We ran HSE06-D3(BJ)//r2SCAN+rVV10 on a neutral Y atom on Al's site in H-covered AlN(0001)-2×2 with N adatoms (1.00 nm² supercell) (remark: its k-points omit Γ, so the gap may be too wide) and found that its calculated gap of the thin slab with its surface states (with Y in the third atomic layer) is 5.11 eV, its highest occupied level of the slab (with Y in the third atomic layer, relative to vacuum) is -6.79 eV, its lowest unoccupied level of the slab (with Y in the third atomic layer, relative to vacuum) is -1.68 eV, its calculated gap of the thin slab with its surface states (with Y in the fifth atomic layer) is 5.02 eV, its highest occupied level of the slab (with Y in the fifth atomic layer, relative to vacuum) is -6.78 eV and its lowest unoccupied level of the slab (with Y in the fifth atomic layer, relative to vacuum) is -1.76 eV.
We ran rev-vdW-DF2//r2SCAN+rVV10 on the reaction O-AlMe(OiPr)* → O-AlMe(OH)* + MeCH=CH2 (alkene elimination; following O-H* + AlMe2(OiPr) → O-AlMe(OiPr)* + CH4; the grafted Al is bonded to one O and one OH of the surface) on α-cristobalite SiO2(101) surface with a single-silanol density of 4.9 nm⁻² (1.63 nm² surface cell) (remark: not checked against measurements) and found that its activation barrier is 1.87 eV and its reverse barrier (from the adsorbed products) is 0.96 eV.
When the reaction N-H* + Ru(tmm)(CO)3 → N-Ru(CO)3(tmm·H)* (Ru(tmm)(CO)3 = tricarbonyl(trimethylenemethane)ruthenium) at a full inhibitor layer of 2,2,6,6-tetramethyl-3,5-heptanedione (enol) (bound by Hthd + NH2* → C11H19O2* + NH3; 1.7 per nm²) on a-Si3N4 with 4.3 NH2/nm² and 4.3 NH/nm² (1.16 nm² surface unit cell, gas-phase pressure of 10 Pa) is calculated with transition-state theory on ωB97M-V//r2SCAN+rVV10 (remark: not checked against measurements; from a constrained structure, not a true saddle; its edge-sharing tetrahedra may be unusually reactive; one patch of a glass that a learned potential made; the final products' energy is unknown; the slab has a lower form; with estimated vibrations), the log10 of the net rate per site in s⁻¹, ignoring competing reactions (150 °C) is -45.5, the log10 of the net rate per site in s⁻¹, ignoring competing reactions (250 °C) is -36.9 and the log10 of the net rate per site in s⁻¹, ignoring competing reactions (350 °C) is -31.0.
When an In atom (neighbours O at 2.04, 2.08, 2.19 and 2.28 Å; nearest metal Ga at 2.83 Å; 1.82 Å from the defect) with the most spin in its sphere at an O vacancy (charge +1; the missing O was bonded to 2 In and 1 Ga; nearest metals In at 1.8 Å, Ga at 2.0 Å, Zn at 3.0 Å, In at 3.1 Å and Ga at 3.4 Å) in amorphous InGaZnO4 of low density (4.75 g/cm³) is calculated with DFT-r2SCAN (remark: a learned potential made the glass; this form is never the stable one in HSE06), the net s spin on the atom (in its PAW sphere) is 0.061 electrons, the net p spin on the atom (in its PAW sphere) is 0.075 electrons and the net d spin on the atom (in its PAW sphere) is 0.013 electrons.
We ran LC-ωPBE-D3(BJ)/SMD//B3LYP-D4 with no outer waters and a literature proton hydration energy on the aqueous half-reaction [WO2(OH)2(H2O)2] + e⁻ ⇌ [WO(OH)4(H2O)]⁻ (remark: the same calculation in ωB97M-V/SMD missed its lab check; the method's mean absolute error on like measurements is 0.44 V) and found that its standard reduction potential vs SHE is -0.69 V.
We ran r2SCAN on r2SCAN+rVV10 geometries on a Br atom (bonded to Hf of the surface) of reacted HBr (split into Br (on Hf) and H (on O)) on pristine (-111) facet of m-HfO2 (coverage = 0.76/nm2) (remark: other products may be lower) and found that its Bader charge of Br (ground state) is -0.70 e, its Bader charge of Br (with the core hole, counting its charge) is 0.05 e and its adsorbate's gain of Bader electrons with the core hole (which overstates the charge transfer) is 0.25.
We ran ωB97M-V/SMD//B3LYP-D4 on Si–N bond cleavage by HF together with H3O⁺ in the silicon nitride cluster model Si(OH)3-NHSiH3 in aqueous solution (explicit solvation by 3 extra waters, 1 molar etchant in preassociated form, associative channel) (remark: this method missed its lab check; ωB97M-V's Si-N barriers are far below those from measured etch rates) and found that its gas-phase electronic part of the Gibbs energy barrier at 25 °C is -111.7 kJ/mol, its continuum solvation part of the Gibbs energy barrier at 25 °C is 67.6 kJ/mol, its zero-point part of the Gibbs energy barrier at 25 °C is 15.8 kJ/mol, its thermal enthalpy part of the Gibbs energy barrier at 25 °C is -1.3 kJ/mol and its entropic (-TΔS) part of the Gibbs energy barrier at 25 °C is 57.1 kJ/mol.
We ran r2SCAN-D4//ωB97X-D3(BJ) on the gas-phase dissociative electron attachment e⁻ + GeH3(tBu) → GeH2(tBu)⁻ + H (remark: not checked against measurements) and found that its thermochemical threshold energy at 0 K is 1.94 eV.